Calculated properties

ZrS (zirconium monosulfide), (100) surface slab, thickness: approx. 9 Å | AM05 | calculated band gap 0.0 eV
silver palladium oxide (Ag<sub>2</sub>PdO<sub>2</sub>) in C2/m, (110) facet, thickness t = 11.3 Å | GGA-PBEsol | ionization energy 5.7 eV
TiTe<sub>2</sub> (titanium ditelluride) in P6<sub>3</sub>mc, two-dimensional crystal, 1L | vdW-DF-cx (remark: doubtful: it includes the strain energy of another functional's geometry) | formation energy -0.6 eV per atom
Ba<sub>2</sub>AgSbO<sub>6</sub> (100) in I4/m, thickness t = 5.6 Å | GGA-PBEsol | electron affinity 5.1 eV
intermetallic Ni<sub>4</sub>Cu<sub>3</sub> (100) in I4/mmm, thickness t = 4.9 Å | r²SCAN | work function 4.3 eV
Cr2B in Fddd | r²SCAN+rVV10 (remark: doubtful: it includes the strain energy of another functional's geometry) | formation energy -0.2 eV per atom
Sc<sub>5</sub>Sb<sub>3</sub>AsS in Imm2 | r²SCAN | density of states within about 0.4 eV of the Fermi level 0.263 states/eV per atom | energy of mixing from Sc5As4S and Sc5Sb4S in the Immm structure 24.86 meV/atom
K<sub>2</sub>CdGeSe<sub>3</sub>S in Cm | LDA | hole mass (harmonic mean over directions) 0.881 m_e
In<sub>2</sub>Al<sub>2</sub>PSb<sub>3</sub> in Pm, neutral Sb vacancy defect (v<sub>Sb</sub>) (site 1 of 3), 32 atoms per supercell | r²SCAN+D3(BJ) (remark: doubtful) | net spin moment of the cell 0.333 μB | largest spin moment on one atom 0.036 μB
cadmium mercury zinc sulfide (CdHg<sub>2</sub>Zn<sub>3</sub>S<sub>6</sub>) in P3m1, neutral S vacancy defect (v<sub>S</sub>) (next to 1 Hg and 3 Zn), supercell size: 48 atoms, reference: pure elements | TM (remark: doubtful: it includes the strain energy of another functional's geometry) | formation energy 1.9 eV
Bi<sub>2</sub>S<sub>2</sub>Se in Immm | HSE06 | calculated band gap 1.2 eV
nickel tin telluride (Ni<sub>2</sub>SnTe<sub>2</sub>) in P6<sub>3</sub>/mmc, two-dimensional crystal, 3 ML | LDA | density of states within about 0.2 eV of the Fermi level 0.618 states/eV per atom